DFT results

Task: estimate the r2SCAN with spin–orbit coupling result for RbPt2Se3 [#166] (remark: The undoped crystal's own electrons and holes change the coefficient by 10 μV/K or more up to 10¹⁹ per cm³ at 900 K, and the second set's often at heavier doping and lower temperature too. Those values, of which some even have their sign reversed, hang on the gap, and on giving electrons and holes the same relaxation time. r2SCAN usually makes a gap too narrow. HSE06 gives these bands a gap of 1.53 eV).
Answer: electrical conductivity per relaxation time σ/τ of the undoped material at 600 K 0.00090 ×10¹⁸ per Ω m s and electrical conductivity per relaxation time σ/τ of the undoped material at 900 K 0.039 ×10¹⁸ per Ω m s

Q: What does r2SCAN with spin–orbit coupling give for Ca3Ge2P4 [#14] (remark: The undoped crystal's own electrons and holes change the coefficient by 10 μV/K or more up to 10¹⁸ per cm³ at 900 K, and the second set's often at heavier doping and lower temperature too. Those values hang on the gap, and on giving electrons and holes the same relaxation time. r2SCAN usually makes a gap too narrow. HSE06 gives these bands a gap of 1.37 eV)?
A: The electrical conductivity per relaxation time σ/τ of the undoped material at 600 K is 0.00037 ×10¹⁸ per Ω m s and the electrical conductivity per relaxation time σ/τ of the undoped material at 900 K is 0.016 ×10¹⁸ per Ω m s.

Task: estimate the HSE06 with spin–orbit coupling result for AlSiSe [#166].
Answer: electrical conductivity per relaxation time σ/τ of the undoped material at 900 K 0.00020 ×10¹⁸ per Ω m s

Task: estimate the HSE06 with spin–orbit coupling result for Be2SnGeAs4 [#82].
Answer: intrinsic electrical conductivity in the a direction divided by the relaxation time at 600 K 4.7e-05 ×10¹⁸ per Ω m s, intrinsic electrical conductivity in the a direction divided by the relaxation time at 900 K 0.0049 ×10¹⁸ per Ω m s, intrinsic σ/τ along c at 600 K 2.6e-05 ×10¹⁸ per Ω m s and intrinsic σ/τ along c at 900 K 0.0030 ×10¹⁸ per Ω m s

Task: estimate the HSE06 with spin–orbit coupling result for spinel magnesium scandium selenide.
Answer: electrical conductivity per relaxation time σ/τ of the undoped material at 900 K 3.9e-05 ×10¹⁸ per Ω m s

Q: What does r2SCAN with spin–orbit coupling give for Rb2Te5 [#12] (remark: The undoped crystal's own electrons and holes change the coefficient by 10 μV/K or more up to 10¹⁸ per cm³ at 600 K and up to 10¹⁹ at 900 K, and the second set's often at heavier doping and lower temperature too. Those values, of which some even have their sign reversed, hang on the gap, and on giving electrons and holes the same relaxation time. r2SCAN usually makes a gap too narrow. HSE06 gives these bands a gap of 0.76 eV)?
A: The relaxation-time-normalized conductivity at room temperature (undoped, third-highest principal value) is 0.00016 ×10¹⁸ per Ω m s, the relaxation-time-normalized conductivity at 600 K (undoped, third-highest principal value) is 0.034 ×10¹⁸ per Ω m s and the relaxation-time-normalized conductivity at 900 K (undoped, third-highest principal value) is 0.25 ×10¹⁸ per Ω m s.

Task: estimate the r2SCAN with spin–orbit coupling result for silver permanganate [#14] (remark: The undoped crystal's own electrons and holes change the coefficient by 10 μV/K or more up to 10¹⁸ per cm³ at 600 K and up to 10²⁰ at 900 K, and the second set's often at heavier doping and lower temperature too. Those values hang on the gap, and on giving electrons and holes the same relaxation time. r2SCAN usually makes a gap too narrow. HSE06 gives these bands a gap of 1.41 eV).
Answer: electrical conductivity per relaxation time σ/τ of the undoped material at 600 K 0.011 ×10¹⁸ per Ω m s and electrical conductivity per relaxation time σ/τ of the undoped material at 900 K 0.17 ×10¹⁸ per Ω m s

Q: What does r2SCAN with spin–orbit coupling give for AlSiP [#156]?
A: The electrical conductivity per relaxation time σ/τ of the undoped material at 600 K is 4.4e-05 ×10¹⁸ per Ω m s and the electrical conductivity per relaxation time σ/τ of the undoped material at 900 K is 0.0052 ×10¹⁸ per Ω m s.